Calculated properties

PBEsol on HSE06 geometries predicts that the S–W complex (S_O–W_Hf) in baddeleyite-type hafnia (charge -1, spin 3/2, on the O site with 3 Hf at a mean 2.08 Å, about C1 symmetry, nucleus: Hf with 7 O at 1.99 to 2.28 Å, 3.84 Å from the atom with the most spin) (remark: hardly checked against measurements for such a metal; the isotropic part lacks core polarization) has an isotropic hyperfine coupling constant of ¹⁷⁷Hf of 5.87 MHz and a dipolar ¹⁷⁷Hf hyperfine coupling constant T (A∥ = a_iso + 2T) of -0.53 MHz. PBEsol on HSE06 geometries gives the Ti–H complex (Ti_Hf–Hᵢ) in HZO in Pc (polar orthorhombic phase, Hf and Zr in alternate (001) planes, charge -2, spin 1/2, about C1 symmetry, nucleus: Hf with 1 H at 1.98 Å and 7 O at 2.06 to 2.49 Å, 3.61 Å from the atom with the most spin) (remark: hardly checked against measurements for such a metal; the isotropic part lacks core polarization) an isotropic hyperfine coupling constant of ¹⁷⁷Hf of 1.24 MHz and a dipolar ¹⁷⁷Hf hyperfine coupling constant T (A∥ = a_iso + 2T) of 0.12 MHz.